Simulation summary

- cubic Co3O4(100) on a cubic ZnGa2O4(100) substrate: r2SCAN+rVV10 shortest distance across 1.90 Å, interface dipole -0.51 eV
- P-62m CaAgP(10-10) on F-43m CdS(111)A: r2SCAN+rVV10 with HSE06 band edges valence offset (film less substrate) 1.96 eV, conduction offset (film less substrate) 0.00 eV